Computed values

* HfZrSn2Se8, nanosheet: HSE06 (remark: doubtful: the step to a band edge, which was taken from another method's bands, may not hold here) calculated energy gap 0.00 eV